Simulation summary

When rhombohedral Fe3CoSi4 (R3, #146) is calculated with r2SCAN, the net spin moment is 0.4 μ_B/atom.

When Re3CO (P-3m1) is calculated with r2SCAN, the net spin moment is 0.0 μ_B/atom.

When orthorhombic ZrCoB4 (Cmmm, #65) is calculated with r2SCAN (remark: the magnetic order is undecided), the net spin moment is 0.1 μ_B/atom.

When NiVTeBr2 (P-3m1) is calculated with r2SCAN (remark: the magnetic order is undecided), the net spin moment is 0.0 μ_B/atom.

When AlN (R-3c) is calculated with r2SCAN, the net spin moment is 0.0 μ_B/atom.

When trigonal BaBi2O6 (P-31m, #162) is calculated with r²SCAN+rVV10, the net spin moment is 0.0 μ_B/atom.

We ran r2SCAN on WP (P63/mmc) and found that its net spin moment is 0.0 μ_B/atom.

We ran r2SCAN on trigonal FeCoAl (P3m1, #156) and found that its net spin moment is 1.1 μ_B/atom.

We ran r2SCAN on monoclinic ordered Ga0.25Al0.75N (Cm, #8) and found that its net spin moment is 0.0 μ_B/atom.

We ran r²SCAN+rVV10 on rhombohedral PtGe2S2 (R-3, #148) and found that its net spin moment is 0.0 μ_B/atom.

When monoclinic Cs3Ag (P2_1/m, #11) is calculated with r2SCAN, the net spin moment is 0.0 μ_B/atom.

We ran HSE06+D3 on orthorhombic Li2AgPS4 (Pmn2_1, #31) and found that its net spin moment is 0.0 μ_B/atom.

We ran r2SCAN on Sr7LaTa6V2O24 (R3) and found that its net spin moment is 0.1 μ_B/atom.

We ran r2SCAN on orthorhombic NaBaBr3 (Cmcm, #63) and found that its net spin moment is 0.0 μ_B/atom.

We ran r²SCANh on monoclinic HgAl2BiSbTe (Cm, #8) and found that its net spin moment is 0.0 μ_B/atom.

We ran r2SCAN on tetragonal Li2Pd4As (P4/mmm, #123) and found that its net spin moment is 0.0 μ_B/atom.